Crystal & Space group & Functional & Average volume per atom [Å^3/atom] \\
\hline
TbAsS & No. 62 & r²SCAN & 20.9 \\
Y2NbBe4S (yttrium niobium beryllium sulfide) & No. 160 & r²SCAN & 16.0 \\